Computed values

| Formula | Space group | Theory | Magnetic moment per atom [μB per atom] |
|---|---|---|---|
| Ca$_2$CrO$_6$Ta | C2/m, #12 | r²SCAN+U | 0.00 |
| Fe$_3$LaO$_9$Sr$_2$ | P$\bar{3}$m1, #164 | r²SCAN+U | 0.00 |
| Cr$_5$O$_{14}$Sr$_5$ | R$\bar{3}$m, #166 | r²SCAN+U | 0.00 |
| AgCu(SO4)2 | C2/m | DFT-r2SCAN | 0.00 |